Compound; Space group; System; Functional; Remark; Result
HgGa4Sb4Te; Cm, monoclinic; -; r²SCAN+rVV10; -; formation energy from the elements -0.19 eV/atom
NaMn2(PO4)(P2O7); C2/c, monoclinic; temperature: 300; r2SCAN meta-GGA; without scattering by spins; "κ_L along the highest-κ direction at 300 K (r2SCAN, BTE) 2.03 W/(m K); κ_L (avg., isotopically pure, 300 K, r2SCAN-BTE) 1.56 W/(m K); BTE-calculated LTC along the a axis at 300 K using r2SCAN 1.05 W/(m K); b-axis lattice thermal conductivity at 300 K from the Boltzmann transport equation with r2SCAN 1.84 W/(m K); c-axis lattice thermal conductivity at 300 K from the Boltzmann transport equation with r2SCAN 2.03 W/(m K)"
Ga5P3Te3; Cm; (22-1) surface; r2SCAN meta-GGA; -; E_surf 0.57 J m⁻²
Mg2Cd3TeS4; Cmc2_1, orthorhombic; -; r2SCAN meta-GGA; -; magnetic moment per atom 0.00 μB per atom
perovskite CaZrS3; Pnma, orthorhombic; -; r²SCAN+rVV10; -; "shear modulus G 42 GPa; Young's modulus 106 GPa"
ScInS3; Cmc21; -; r²SCAN+rVV10; -; bulk modulus B 40 GPa
In3SbTe2; Immm, orthorhombic; -; Ziman's formula (on r²SCAN's electron-phonon coupling, with PBEsol's spin-orbit correction); -; phonon-limited TCR at 300 K (r2SCAN, including any SOC correction) 0.343 % per K
CaDyScSe4; P2/m; -; r2SCAN meta-GGA; -; "mass per unit volume 4.90 g cm⁻³; energy relative to competing phases 5 meV per atom"
MnCoGa; P-3m1, trigonal; -; r2SCAN meta-GGA; -; "site magnetic moment (max.) 3.54 μ_B; magnetisation μ_0M 0.00 T; absolute value of the spin polarization at E_F 0.00 %; energy of the lowest non-ferromagnetic order relative to the ferromagnetic state -25 meV per magnetic atom"
As2Se; P-3m1; -; r²SCAN+D4; -; mean imaginary relative permittivity ε″ due to interband transitions in the 800–2500 nm range 14.5
Pd4Ag3; R-3m, rhombohedral; (0001) slab; r2SCAN meta-GGA; -; E_surf 1.25 J m⁻²
CuIn2AsS2; I-4m2, tetragonal; -; Boltzmann equation in r²SCAN; -; "off-diagonal share of the lattice thermal conductivity at 300 K from r2SCAN Boltzmann transport 1.47 %; mode-averaged phonon linewidth normalized by frequency at 300 K with the r2SCAN meta-GGA 2.4 %"
Mg2ZnSe2S; Cmc21; -; HSE06 hybrid DFT; -; magnetic moment per atom 0.00 μB per atom
Ta2BC; Cmcm, orthorhombic; -; DFT (PBEsol); -; "shear modulus G 183 GPa; Young's modulus 457 GPa"
Cu2Ti3O8; C2/m; -; HSE06, on the structure from r²SCAN+U; -; ε_∞ 5.04
Ag2BeSiTe4; I-4, tetragonal; -; r²SCANh; -; theoretical bandgap energy 1.81 eV